Calculations on orthorhombic Al2N4ScY (space group Pmm2) with PET-OMAD-S (machine-learned potential) (remark: without LO-TO splitting) yield a highest phonon wavenumber at q = 0 (without LO–TO splitting) of 704 1/cm.
Calculations on cubic bismuth monotelluride (space group Fm-3m) with DFT (LDA) yield a D(E) averaged from about 0.2 eV below to about 0.2 eV above EF of 0.750 states/eV per atom.
Calculations on tetragonal Al5AsP4 (space group I-4) (same cell size and shape as Al5P4Sb) with HSE06@PBE yield a calculated minimum direct band gap of 2.718 eV.
Calculations on tetragonal MoO6Re (space group P4/mmm) with PET-OMat-S (machine-learned potential) yield an average volume per atom of 13.8 Å^3/atom.
With PET-OMAD-S (machine-learned potential), we obtain for cubic CuGaIn4S8 (space group F-43m) (biaxial ε∥ = -1%, (111) plane) a strain energy Es of 1.792 meV per atom and an average in-plane stress (σxx + σyy)/2 (tensile > 0) of -1.454 GPa.
With DFT (PBEsol), we obtain for monoclinic CdMnS2 (space group Cm) an average volume per atom of 22.8 Å^3/atom.
Calculations on HgInAlTe4 (space group I-4) (+1.2% uniaxial strain along [110]) with DFT (PBEsol) yield a strain energy Es of 0.575 meV per atom and a uniaxial normal stress (compression negative) of 0.520 GPa.
With DFT (PBEsol), we obtain for trigonal S2Se2VZr (space group P-3m1) a D(E) averaged from about 0.2 eV below to about 0.2 eV above EF of 0.423 states/eV per atom, a spin polarisation in the vicinity of the Fermi level of 60.47 % and a maximum atom-resolved spin moment of 1.144 Bohr magnetons.